formula, case, method, mean Hf-O bond length between it and the substrate before the kick [angstrom], mean Hf-F bond length between it and the substrate before the kick [angstrom], F–Hf bond length to the surface before the recoil [angstrom], "Hf-F bond distance internal to the group, pre-kick [angstrom]", Σq_Bader of the group before the kick [e], Bader effective charge of the struck hafnium atom before momentum transfer [e]
reconstructed bare monoclinic HfO2(001) with O then replaced by 2 F at 11.4 per nm², "recoil ejection of HfF from the surface, kick along the outward normal to the group HfF as a whole with ligands that it shared with its neighbours, which has 3 Hf-O, 3 Hf-F and 1 F-Hf bonds to the surface and whose Hf lies 1.41 Å below the highest atom, 1.06 nm² cell at 0 K", r²SCAN, 2.04, 2.14, 2.10, 2.08, 2.00, 2.72